Simulation summary

1. Nb2FeCo3 in P63/mmc, hexagonal: DFT (r2SCAN) enthalpy of formation -0.07 eV/atom
2. La3BiO6 in I213: DFT (r2SCAN) theoretical density 6.59 g/cm³, signed distance to the hull of all other phases (positive above) 48 meV per atom, E_coh 6.17 eV/atom
3. (011)-oriented KHo2CuSe4 surface in Cmcm, orthorhombic: DFT (r2SCAN) specific surface energy 0.55 J/m2
4. LaTi4N6 in Cmcm, orthorhombic: DFT (r2SCAN) ρλ 31.2 10⁻¹⁶ Ω m², resistivity times electron mean free path along the axis where the product is smallest 15.8 10⁻¹⁶ Ω m², (ρλ)_max (worst axis) 76.7 10⁻¹⁶ Ω m², charge-current spin polarization P_j (majority spin positive) 0.00 %